Relaxed structures from a DFT study of interstitial O near the interface of SiO2 on the polar faces of 4H-SiC

They can include metastable forms and reference structures, such as a clean host or a free molecule. Learned potentials proposed many of the starting structures, and made any amorphous part.

A periodic cell (C182H16O127Si240, charge -2), relaxed in HSE06:
565
Lattice="10.6704 11.089 0 -11.524 11.089 0 -0.8096 0.6209 25.9901" pbc="T T T"
C 4.06 4.633 0.511
C 3.633 15.73 0.497
C -7.932 7.627 0.636
C 3.17 7.621 0.624
C 4.51 12.724 0.642
C 0.969 5.3 0.735
C -4.944 6.864 0.706
C 6.163 6.855 0.696
C -2.833 9.029 0.696
C 8.273 9.03 0.71
C -3.56 12.134 0.742
C 7.536 12.135 0.745
C -6.589 12.722 0.658
C 0.544 16.388 0.733
C 1.886 2.382 0.775
C -1.083 3.053 0.804
C -1.914 6.068 0.815
C 0.18 8.286 0.797
C -5.795 9.818 0.789
C 5.308 9.815 0.774
C -8.781 10.562 0.772
C 2.317 10.559 0.754
C -0.676 11.201 0.763
C 10.423 11.203 0.781
C 1.46 13.472 0.754
C -1.508 14.139 0.799
C -4.489 14.976 0.787
C 6.605 14.979 0.788
C -2.338 17.155 0.815
C -0.246 19.379 0.816
Si 2.751 5.854 1.185
Si -7.897 13.988 1.247
Si 3.201 13.993 1.227
Si 2.325 16.941 1.181
Si -6.223 8.087 1.342
Si 4.883 8.08 1.325
Si 1.893 8.817 1.346
Si -4.065 10.326 1.282
Si 7.03 10.326 1.287
Si -5.784 16.216 1.302
Si 5.308 16.219 1.302
Si 0.607 3.581 1.403
Si -2.363 4.321 1.406
Si -0.226 6.587 1.449
Si -3.246 7.322 1.357
Si -1.124 9.496 1.369
Si -7.064 11.044 1.374
Si 4.035 11.042 1.363
Si -10.067 11.753 1.397
Si 1.033 11.751 1.383
Si -4.924 13.263 1.365
Si 6.167 13.264 1.364
Si 0.184 14.664 1.4
Si -2.784 15.406 1.404
Si -0.652 17.671 1.449
Si -3.669 18.407 1.357
Si 1.466 19.909 1.357
Si -1.545 20.589 1.391
Si -1.888 12.451 1.511
Si 9.202 12.455 1.515
C 2.751 5.844 3.129
C 3.198 14.005 3.131
C 2.324 16.936 3.127
C -3.227 7.319 3.235
C -6.223 8.074 3.221
C 4.891 8.058 3.187
C 1.904 8.804 3.217
C -1.118 9.515 3.229
C -4.069 10.312 3.194
C 7.032 10.312 3.197
C -7.065 11.037 3.248
C 4.035 11.036 3.225
C 1.04 11.757 3.246
C -4.929 13.238 3.245
C 6.164 13.239 3.243
C -7.904 13.987 3.17
C -5.793 16.196 3.197
C 5.3 16.205 3.197
C -3.645 18.404 3.236
C 1.476 19.897 3.24
C 0.618 3.61 3.274
C -2.363 4.357 3.272
C -0.222 6.574 3.296
C -10.058 11.758 3.271
C -1.92 12.474 3.34
C 9.173 12.477 3.344
C 0.195 14.695 3.27
C -2.786 15.442 3.271
C -0.647 17.659 3.297
C -1.527 20.61 3.268
Si 2.341 4.132 3.831
Si 4.45 6.342 3.825
Si -4.507 8.572 3.841
Si 6.59 8.568 3.838
Si 3.621 9.292 3.845
Si 2.762 12.287 3.836
Si -6.213 14.475 3.85
Si 4.879 14.477 3.845
Si 1.918 15.214 3.824
Si 4.02 17.431 3.829
Si 0.207 1.898 3.932
Si -0.653 4.85 3.903
Si -3.662 5.596 3.86
Si 1.499 7.083 3.875
Si -1.519 7.807 3.891
Si -7.492 9.308 3.871
Si 0.597 10.02 3.861
Si -2.372 10.747 3.902
Si 8.718 10.75 3.91
Si -5.354 11.517 3.868
Si 5.731 11.514 3.885
Si -8.341 12.27 3.864
Si -0.207 12.974 3.945
Si -3.221 13.717 3.9
Si 7.864 13.722 3.902
Si -1.075 15.927 3.902
Si -4.084 16.681 3.86
Si 1.071 18.161 3.857
Si -1.943 18.891 3.895
Si 0.188 21.116 3.888
C 2.344 4.126 5.738
C -3.658 5.598 5.748
C 4.463 6.324 5.726
C -4.512 8.566 5.737
C 6.609 8.557 5.735
C 3.682 9.233 5.678
C 0.519 10.002 5.695
C 2.779 12.362 5.675
C -6.21 14.463 5.746
C 4.894 14.486 5.744
C 1.914 15.236 5.733
C -4.079 16.681 5.749
C 4.026 17.437 5.73
C 1.067 18.17 5.75
C 0.198 1.899 5.801
C -0.656 4.852 5.776
C 1.498 7.088 5.756
C -1.529 7.797 5.771
C -7.492 9.306 5.763
C -2.395 10.755 5.78
C 8.722 10.754 5.785
C -5.362 11.505 5.757
C 5.728 11.502 5.764
C -8.343 12.262 5.763
C -0.217 12.977 5.807
C -3.228 13.718 5.776
C 7.866 13.722 5.777
C -1.079 15.938 5.776
C -1.933 18.895 5.774
C 0.193 21.122 5.779
Si 0.64 3.634 6.382
Si -2.37 4.362 6.375
Si 2.757 5.861 6.382
Si -0.203 6.592 6.371
Si -3.235 7.324 6.364
Si -6.214 8.067 6.371
Si 4.898 8.054 6.357
Si 1.932 8.899 6.432
Si -1.104 9.527 6.388
Si -4.088 10.279 6.397
Si 6.997 10.282 6.396
Si -7.064 11.028 6.392
Si 3.942 10.999 6.432
Si 1.123 11.692 6.446
Si -10.046 11.76 6.406
Si -1.928 12.48 6.388
Si 9.146 12.485 6.388
Si -4.937 13.224 6.379
Si 6.146 13.213 6.378
Si -7.913 13.984 6.388
Si 3.189 13.998 6.373
Si 0.218 14.701 6.382
Si -2.793 15.446 6.375
Si -5.794 16.194 6.361
Si 5.305 16.202 6.361
Si 2.334 16.938 6.383
Si -0.64 17.666 6.372
Si -3.654 18.416 6.363
Si 1.479 19.89 6.391
Si -1.517 20.622 6.401
O 2.333 10.536 7.053
C -5.371 5.117 8.246
C -3.239 7.334 8.24
C -5.795 16.198 8.245
C -0.639 17.68 8.248
C -3.658 18.421 8.24
C 0.645 3.628 8.261
C -2.367 4.36 8.253
C 2.768 5.821 8.284
C -0.226 6.57 8.251
C -6.212 8.066 8.267
C 4.888 8.064 8.268
C -9.188 8.8 8.281
C -1.087 9.537 8.287
C -4.088 10.28 8.29
C 7.036 10.274 8.292
C -7.064 11.02 8.288
C -10.044 11.76 8.294
C -1.97 12.484 8.263
C 9.152 12.482 8.26
C -4.951 13.216 8.261
C 6.167 13.233 8.264
C -7.911 13.967 8.286
C 3.186 13.976 8.289
C 0.214 14.742 8.263
C -2.793 15.447 8.254
C 2.333 16.937 8.282
C -1.505 20.626 8.284
C 1.882 8.688 8.371
C 4.147 11.054 8.384
C 0.967 11.844 8.387
Si -1.058 3.108 8.847
Si -1.936 6.113 8.823
Si 2.334 10.527 8.828
Si -1.48 14.192 8.847
Si -4.532 14.947 8.834
Si 6.569 14.951 8.833
Si -2.36 17.205 8.823
Si 1.054 5.351 8.908
Si -4.933 6.832 8.887
Si 3.187 7.544 8.936
Si -7.907 7.567 8.915
Si 0.192 8.281 8.922
Si -2.794 9.049 8.901
Si -5.788 9.784 8.921
Si 5.332 9.788 8.944
Si -8.766 10.524 8.914
Si -11.762 11.269 8.906
Si -0.683 11.283 8.931
Si -3.657 12.01 8.914
Si 7.444 12.007 8.913
Si -6.644 12.74 8.938
Si -9.615 13.492 8.922
Si 1.468 13.51 8.946
Si -7.489 15.69 8.914
Si 3.605 15.692 8.914
Si 0.624 16.444 8.908
Si -5.363 17.925 8.885
Si -0.226 19.394 8.899
Si -3.22 20.135 8.9
Si 4.477 12.751 8.962
C -1.044 3.094 10.709
C -1.937 6.12 10.675
C -1.468 14.18 10.713
C -4.539 14.934 10.686
C 6.558 14.94 10.688
C -2.359 17.209 10.673
C 1.052 5.344 10.823
C -4.932 6.832 10.786
C -7.904 7.57 10.821
C 3.205 7.558 10.844
C 0.179 8.292 10.815
C -2.807 9.045 10.801
C -5.791 9.784 10.826
C -8.77 10.526 10.804
C 2.328 10.525 10.8
C -11.765 11.275 10.799
C -0.684 11.269 10.825
C -3.651 12.012 10.828
C 7.45 12.012 10.829
C -9.616 13.499 10.83
C -7.484 15.694 10.825
C 3.612 15.704 10.826
C 0.625 16.436 10.821
C -5.353 17.915 10.787
C -0.231 19.386 10.791
C -3.224 20.133 10.799
C 5.321 9.772 10.85
C -6.646 12.738 10.868
C 4.456 12.755 10.893
C 1.486 13.514 10.855
Si -2.366 4.356 11.091
Si -2.788 15.44 11.089
Si -1.513 1.427 11.449
Si -5.326 5.094 11.386
Si -0.26 6.564 11.401
Si -3.215 7.3 11.384
Si -9.2 8.8 11.414
Si 1.9 8.811 11.405
Si -1.089 9.541 11.406
Si -4.078 10.28 11.437
Si 7.02 10.278 11.443
Si -10.053 11.766 11.404
Si 1.053 11.758 11.395
Si -4.919 13.253 11.447
Si -5.751 16.181 11.385
Si 2.338 16.933 11.449
Si -0.684 17.651 11.393
Si -3.641 18.387 11.383
Si -1.51 20.632 11.392
Si 0.603 3.625 11.452
Si 2.767 5.844 11.456
Si -6.196 8.06 11.46
Si 4.905 8.056 11.473
Si -7.076 10.998 11.476
Si 4.011 10.996 11.467
Si -1.938 12.512 11.457
Si 6.177 13.257 11.455
Si -7.923 13.991 11.496
Si 3.176 13.996 11.51
Si 0.18 14.712 11.46
C -2.357 4.336 12.815
C -2.786 15.427 12.814
C -5.279 5.081 13.27
C -0.287 6.527 13.305
C -3.197 7.267 13.284
C -9.219 8.796 13.29
C 1.877 8.793 13.294
C -1.086 9.555 13.278
C -4.079 10.28 13.329
C 7.024 10.28 13.335
C -10.048 11.766 13.264
C 1.047 11.768 13.268
C -5.707 16.169 13.269
C -0.713 17.621 13.296
C -3.622 18.358 13.283
C -1.507 20.647 13.263
C -1.513 1.452 13.43
C 0.564 3.624 13.41
C 2.784 5.854 13.364
C -6.179 8.055 13.405
C 4.922 8.052 13.419
C -7.079 10.979 13.402
C 4.021 10.98 13.408
C -1.946 12.544 13.439
C -4.905 13.267 13.382
C 6.198 13.268 13.391
C 0.133 14.718 13.418
C 2.357 16.948 13.358
C -7.943 14.009 13.462
C 3.156 14.015 13.477
Si -0.904 4.792 13.844
Si -3.458 5.435 13.788
Si -1.502 7.812 13.849
Si -1.333 15.882 13.842
Si -3.888 16.526 13.786
Si -1.928 18.902 13.841
Si -2.741 2.88 13.873
Si -6.543 6.297 13.916
Si 4.553 6.297 13.921
Si 1.421 7.073 13.892
Si -10.48 10.044 13.877
Si 0.619 10.045 13.881
Si -2.369 10.775 13.932
Si 8.73 10.776 13.927
Si -3.17 13.971 13.872
Si 0.993 18.16 13.888
Si 0.223 1.873 13.986
Si 2.245 4.195 14.039
Si -4.434 8.525 13.955
Si 6.664 8.526 13.961
Si -7.542 9.214 14.027
Si 3.553 9.217 14.029
Si -5.355 11.518 13.961
Si 5.74 11.517 13.963
Si -8.363 12.236 13.957
Si 2.732 12.234 13.96
Si -0.203 12.961 13.992
Si -6.177 14.503 13.956
Si 4.922 14.503 13.963
Si 1.819 15.285 14.041
C -2.376 4.405 15.132
C -2.81 15.499 15.13
H 1.263 7.135 15.341
H 0.835 18.235 15.336
O -6.311 6.165 15.55
O -1.567 7.936 15.482
O -10.426 10.211 15.525
O 0.667 10.21 15.531
O -1.978 19.033 15.473
O 4.789 6.155 15.554
O -4.112 8.56 15.59
O 6.998 8.56 15.594
O -7.773 8.942 15.649
O -2.372 10.512 15.565
O 8.744 10.513 15.561
O -5.465 11.532 15.581
O 5.641 11.531 15.584
O -8.573 12.116 15.589
O 2.523 12.117 15.596
O -6.017 14.711 15.591
O 5.09 14.723 15.597
O 0.424 1.654 15.651
O 1.993 4.476 15.661
O 3.324 8.94 15.655
O -0.006 12.745 15.659
O 1.563 15.581 15.66
Si -2.616 9 16.121
Si -3.03 20.092 16.119
H -2.393 4.447 16.216
Si -9.998 11.631 16.209
Si 1.099 11.63 16.212
H -2.829 15.541 16.215
Si -6.344 15.996 16.514
Si 4.755 16.008 16.515
H -0.705 1.763 17.069
Si 2.399 5.133 17.09
O 2.443 6.747 17.095
Si -8.026 8.249 17.104
Si 3.071 8.245 17.107
Si -5.313 11.844 17.14
Si 5.786 11.843 17.142
H -1.131 12.843 17.073
Si 1.971 16.23 17.09
O 2.011 17.844 17.094
O -4.082 12.867 17.326
O 7.015 12.869 17.33
O -7.647 15.656 17.408
O 3.45 15.669 17.407
O -4.835 5.285 17.656
O -2.358 8.946 17.691
O -6.644 12.562 17.738
O 4.453 12.558 17.74
O -5.26 16.358 17.652
O -2.769 20.035 17.689
O -6.572 8.193 17.794
O 4.526 8.19 17.799
O -9.88 11.492 17.812
O 1.219 11.489 17.817
O -1.082 1.561 17.935
O -5.046 10.416 17.87
O 6.056 10.415 17.872
O -1.511 12.643 17.939
O -9.02 9.1 18.06
O 2.075 9.09 18.067
O 1.504 4.591 18.325
O 1.077 15.687 18.325
Si -2.921 13.246 18.38
Si 8.178 13.251 18.38
O -2.391 3.784 18.513
O -2.818 14.868 18.514
Si -5.532 9.075 18.64
Si 5.568 9.075 18.639
O -2.162 6.484 18.717
O -2.587 17.569 18.707
Si -2.719 7.992 18.934
Si -9.625 10.322 18.929
Si 1.473 10.317 18.932
Si -3.141 19.079 18.929
O -4.33 8.079 19.047
O -4.75 19.168 19.041
Si -6.982 13.311 19.136
Si 4.116 13.31 19.136
Si -5.232 5.041 19.246
Si -5.657 16.128 19.244
O -8.543 13.694 19.275
O 2.556 13.7 19.273
O -6.056 14.578 19.422
O 5.044 14.578 19.415
Si -2.415 5.075 19.489
Si -2.84 16.164 19.484
Si 1.879 3.714 19.647
Si 1.453 14.808 19.645
H -6.279 5.939 19.723
O 0.066 10.018 19.657
H -6.702 17.03 19.716
O -0.361 21.106 19.652
O -3.349 12.546 19.775
O 7.756 12.552 19.776
O -6.249 9.556 19.99
O 4.856 9.557 19.993
O -3.89 5.23 20.133
O -4.315 16.32 20.13
O 0.523 3.014 20.183
O -8.595 10.665 20.153
O 2.506 10.659 20.155
O 0.097 14.106 20.181
O -2.059 8.6 20.261
O -6.571 12.253 20.275
O 4.524 12.254 20.278
O -2.479 19.681 20.258
O -1.747 15.946 20.645
O -1.323 4.851 20.65
Si -7.048 10.77 20.666
Si 4.053 10.769 20.669
Si -1.009 9.688 20.816
Si -1.435 20.775 20.813
O 2.434 4.656 20.872
O 2.005 15.752 20.869
Si -0.517 3.599 21.291
O -1.85 10.979 21.309
O 9.248 10.975 21.304
Si -2.852 12.254 21.277
Si 8.249 12.252 21.277
Si -0.944 14.692 21.287
O -1.552 2.457 21.734
O -1.984 13.552 21.724
O 1.05 6.69 21.757
O 0.623 17.787 21.759
O -0.244 9.004 22.067
O -0.669 20.099 22.068
Si 1.657 5.243 22.176
O -6.586 10.692 22.215
O 4.519 10.689 22.217
O -4.18 12.03 22.196
O 6.923 12.026 22.195
Si 1.229 16.339 22.173
O 0.417 4.213 22.483
O -0.012 15.308 22.48
Si 0.195 7.627 22.765
Si -0.233 18.721 22.767
Si -5.477 11.536 23.062
Si 5.626 11.536 23.064
O -1.124 6.784 23.222
O -1.551 17.877 23.222
O 2.536 5.493 23.507
O 2.11 16.594 23.501
O -6.301 12.666 23.836
O 4.805 12.674 23.827
O 1.154 7.911 24.038
O 0.721 19.01 24.045
O -2.261 4.458 24.125
O -2.688 15.549 24.123
O -7.41 14.789 24.237
O 3.68 14.793 24.224
O -1.338 2.034 24.339
O -6.022 5.999 24.31
O -7.168 8.187 24.281
O 3.937 8.185 24.274
O -4.429 8.251 24.287
O -8.724 10.118 24.348
O 2.37 10.11 24.331
O -2.393 10.382 24.342
O -4.936 10.654 24.285
O 6.171 10.658 24.289
O -0.003 11.258 24.334
O -1.774 13.122 24.324
O -6.451 17.083 24.309
O -4.849 19.344 24.289
O -11.099 11.255 24.352
O -8.893 12.669 24.381
O 2.211 12.662 24.362
O -2.813 21.472 24.356
Si -1.507 5.875 24.497
Si -1.932 16.964 24.495
Si -7.844 16.264 24.619
Si 3.253 16.268 24.611
Si -5.783 7.518 24.833
Si 5.32 7.514 24.828
Si -8.66 8.565 24.782
Si 2.442 8.561 24.774
Si -3.788 9.677 24.84
Si 7.313 9.679 24.85
Si -7.443 13.294 24.767
Si 3.656 13.297 24.755
Si -9.6 11.325 24.925
Si 1.498 11.321 24.91
Si -1.467 11.631 24.899
Si 9.631 11.633 24.913
Si -2.298 3.123 25.076
Si -2.725 14.209 25.071
O -0.099 5.67 25.312
O -0.523 16.763 25.309
O -2.55 6.759 25.37
O -4.076 13.232 25.355
O 7.024 13.232 25.357
O -2.973 17.849 25.371
H 0.993 3.012 25.671
H -0.65 8.853 25.694
H 4.477 10.45 25.673
H -6.637 10.45 25.687
H 0.56 14.107 25.651
H -5.266 15.582 25.684
H 5.828 15.587 25.684
H -1.075 19.955 25.713
